Simulation summary

formula; space group; system; functional; remark; result
Si8CGe7; Pmm2, #25; Bi_Si (site 4 of 6), 1 in 16; r²SCAN; -; "unit cell dimension a 3.883 Å; unit-cell edge length b 7.707 Å; lattice parameter c 10.80 Å; average distance from the dopant site to its 4 nearest neighbors 2.625 Å; atomic volume change ΔΩ/Ω_0 2.455 %"
Li7NbO6; R3, #146; V_Li^{0} (site 2 of 3), 28-atom cell; LDA; -; "cell spin magnetic moment 1 μB; highest spin magnetic moment among all atomic sites 0.428 μB"
Tl3OAt; P6_3/mmc, #194; -; HSE; -; "unit cell dimension a 7.436 Å; lattice parameter c 6.514 Å; calculated density 8.933 g/cm^3; mean nearest-neighbour (NN) spacing 2.804 Å; min. internuclear distance 2.574 Å"
Au; Im-3m; Cr substituting for Au, 12.5% Cr; LDA; -; "density of states N(E) averaged over approximately E_F ± 0.4 eV 0.385 states/eV per atom; near-E_F spin polarization 39.64 %; cell spin magnetic moment 4.145 μB; highest spin magnetic moment among all atomic sites 3.363 μB"
SrRhCoO6; P312, #149; V_O^{0}, 27-atom cell; r²SCAN; -; "cell spin magnetic moment 6 μB; highest spin magnetic moment among all atomic sites 0.954 μB"
TaNb2MoS8; P-6m2; Sb substituting for Ta, 1 in 4; rVV10; doubtful; cell spin magnetic moment 2.811 μB
Ca4PdAu2Ag; R-3m; (11-20) surface, 7.6 Å film; HSE; doubtful: it includes the strain energy of another functional's geometry; surface formation energy 0.60 J/m²
Ca2Cu2Si; C2/c, #15; (010) face, 11.0 Å film; r²SCAN; -; density of states N(E) averaged over approximately E_F ± 0.2 eV 0.409 states/eV per atom
CoNi3Al4; Pmmm, #47; Ag_Ni (site 1 of 2), 16.7% Ag; LDA; -; "density of states N(E) averaged over approximately E_F ± 0.4 eV 0.477 states/eV per atom; cell spin magnetic moment 0.002 μB; highest spin magnetic moment among all atomic sites 0.001 μB"
CoPd5As; P4/mmm; neutral As interstitial, 28-atom cell, from the pure elements; SevenNet-0 (machine-learned potential); -; defect formation enthalpy ΔH_f -0.25 eV
MnHgSe2; R-3m, #166; (11-20) face, 10.0 Å film; HSE; -; computed electronic band gap 0.00 eV
Ni2CuSb; Fm-3m; neutral Ni vacancy, 32-atom cell; HSE12s; -; density of states N(E) averaged over approximately E_F ± 0.4 eV 0.332 states/eV per atom
Sc3GaO; Pmmm, #47; -; r²SCAN; -; K_0 99 GPa
Zr2Ta4C5Si; Pm, #6; V_Ta^{0} (6-fold site), 24-atom cell, from the pure elements; GGA-PBEsol; -; defect formation enthalpy ΔH_f 5.50 eV
YSc2Pt9; P4/mmm, #123; V_Pt^{0} (site 3 of 4), 24-atom cell, from the pure elements; r2SCAN+D3(BJ)+SOC; doubtful: it includes the strain energy of another functional's geometry; defect formation enthalpy ΔH_f 2.55 eV
Al2Ga2PAs2Sb; P1, #1; -; mTASK; -; hole effective mass (harmonic mean over directions) 0.238 m₀
Pd4Ag3Te; I4/mmm, #139; V_Te^{0}, 32-atom cell; HSE; -; density of states N(E) averaged over approximately E_F ± 0.4 eV 0.274 states/eV per atom
Al2In4PAs5; P1, #1; -; HSE; -; atomic volume 25.9 A^3/atom
Ga6Al4As5P3Sb2; C2; -; MACE-MPA-0+D3(BJ) (machine-learned potential); -; "v_L (polycrystal) 5.281 km/s; transverse wave speed c_T in a polycrystalline solid 2.804 km/s; Debye temperature derived from elastic moduli 327.8 K"
baddeleyite-type HfO2; -; Ce_Hf, 1 in 8; r2SCAN+rVV10; doubtful: it includes the strain energy of another functional's geometry; energy of substitution 1.19 eV
Ti2TaNbN4; I4/mmm, #139; S_N (next to 1 Nb, 1 Ta and 4 Ti), 1 in 20; LDA; -; density of states N(E) averaged over approximately E_F ± 0.4 eV 0.436 states/eV per atom
Ni5O8; C2/m; (100) surface, 4.5 Å film; r2SCAN+rVV10; not the ground state; computed electronic band gap 1.03 eV
A15 V3Pd; -; Cd_Pd, 1 in 8; r2SCAN-L; doubtful: it includes the strain energy of another functional's geometry; energy of substitution 1.70 eV
V5W4Cr; P4/mmm, #123; -; HSE; -; density of states N(E) averaged over approximately E_F ± 0.2 eV 0.719 states/eV per atom